DFT results

DFT-PBEsol predicts that the (001) surface of RhSb (space group Pnma) (9.5 Å film) has a N(E) within ~0.2 eV of E_F of 0.429 states/eV per atom.
r²SCAN-L gives Co3Al4 (space group R-3m) a N(E) within ~0.2 eV of E_F of 0.712 states/eV per atom.
DFT-HSE06 predicts that a (110)-cut slab of GaZr2Y (slab thickness of about 8 Å, indexed in the ordered cell, Zr atoms nearest the surface replaced with Ti) has a N(E) within ~0.2 eV of E_F of 0.557 states/eV per atom, a spin polarization P close to the Fermi level of 13.46 % and a largest on-site spin moment of 1.194 Bohr magnetons.
DFT-HSE06 predicts that the (001) surface of WCo8 (space group I4/mmm) (7.0 Å film) has a N(E) within ~0.2 eV of E_F of 0.265 states/eV per atom, a spin polarization P close to the Fermi level of 25.06 % and a largest on-site spin moment of 2.144 Bohr magnetons.
DFT-HSE06 predicts that a (10-10)-oriented hexagonal Mn3LaGe2 surface (space group No. 194) (thickness t = 10.5 Å) has a N(E) within ~0.2 eV of E_F of 0.374 states/eV per atom, a spin polarization P close to the Fermi level of -4.51 % and a largest on-site spin moment of 4.293 Bohr magnetons.
DFT-r2SCAN gives the (100) surface of IrZn8 (space group I4/mmm) (16.3 Å film) a N(E) within ~0.2 eV of E_F of 0.313 states/eV per atom.
DFT-HSE06 predicts that a (100)-oriented tetragonal RhTi2Si2 surface (space group No. 127) (thickness t = 6.1 Å) has a N(E) within ~0.2 eV of E_F of 0.555 states/eV per atom.
DFT-r2SCAN predicts that orthorhombic Ni2Si (space group No. 59) has a N(E) within ~0.2 eV of E_F of 0.368 states/eV per atom.
r²SCAN+SOC predicts that a (001)-oriented tetragonal Ti2Te surface (space group No. 139) (thickness t = 13.1 Å) has a N(E) within ~0.2 eV of E_F of 1.114 states/eV per atom.
DFT-PBEsol gives a (110)-oriented tetragonal ZnRhSc2 surface (space group No. 123) (thickness t = 6.8 Å) a N(E) within ~0.2 eV of E_F of 0.931 states/eV per atom.
DFT (LDA) predicts that the (110) surface of CoSn4 (space group Ccce) (10.9 Å film) has a N(E) within ~0.2 eV of E_F of 0.526 states/eV per atom.
DFT-r2SCAN gives a (010)-oriented orthorhombic Pt2GeBi surface (space group No. 57) (thickness t = 10.9 Å) a N(E) within ~0.2 eV of E_F of 0.476 states/eV per atom.
TM predicts that the (110) surface of MoMnIrSi (space group F-43m) (6.3 Å film) (remark: doubtful) has a N(E) within ~0.2 eV of E_F of 0.804 states/eV per atom, a spin polarization P close to the Fermi level of 15.84 % and a largest on-site spin moment of 3.350 Bohr magnetons.
DFT-PBEsol gives VPd5Cu4 (space group P4/mmm) a N(E) within ~0.2 eV of E_F of 0.584 states/eV per atom, a spin polarization P close to the Fermi level of 22.42 %, an elastic constant C11 of 188.6 GPa, an elastic constant C12 of 190.6 GPa, an elastic constant C13 of 180.0 GPa and an elastic constant C33 of 213.8 GPa.
r²SCAN+SOC gives a (100)-oriented tetragonal InCu3 surface (space group No. 139) (thickness t = 3.8 Å) (remark: doubtful) a N(E) within ~0.2 eV of E_F of 0.364 states/eV per atom.
DFT-HSE06 predicts that a (110) film of MgCu5 (about 10 Å thick ({311} on the underlying cubic axes), with Pd for the outermost Cu) (remark: doubtful) has a N(E) within ~0.2 eV of E_F of 0.263 states/eV per atom.
DFT-r2SCAN gives the (110) surface of Sc8RuCu2 (space group C2/m) (4.5 Å film) a N(E) within ~0.2 eV of E_F of 1.207 states/eV per atom.
HSE12s+SOC gives a (001)-oriented cubic NbSi surface (space group No. 198) (thickness t = 7.5 Å) a N(E) within ~0.2 eV of E_F of 0.458 states/eV per atom.
HISS+SOC predicts that the (11-20) surface of BaPtGa2 (space group R-3m) (6.4 Å film) (remark: doubtful) has a N(E) within ~0.2 eV of E_F of 0.729 states/eV per atom.
DFT-HSE06 gives a (100)-oriented tetragonal CoSc2Si2 surface (space group No. 127) (thickness t = 12.2 Å) a N(E) within ~0.2 eV of E_F of 0.475 states/eV per atom.
HISS predicts that a (100)-oriented tetragonal Pt2Ir2La2P3 surface (space group No. 119) (thickness t = 4.1 Å) has a N(E) within ~0.2 eV of E_F of 0.442 states/eV per atom.
DFT-HSE06 gives a (11-20)-oriented trigonal Ga3CuSc2 surface (space group No. 156) (thickness t = 8.4 Å) a N(E) within ~0.2 eV of E_F of 0.420 states/eV per atom.
DFT-PBEsol gives a (100)-oriented tetragonal Pd2BaGeAs surface (space group No. 139) (thickness t = 4.4 Å) a N(E) within ~0.2 eV of E_F of 1.024 states/eV per atom.
TM gives a (100) film of RhPt5 (about 10 Å thick, with Ir for the outermost Pt) a N(E) within ~0.2 eV of E_F of 1.645 states/eV per atom.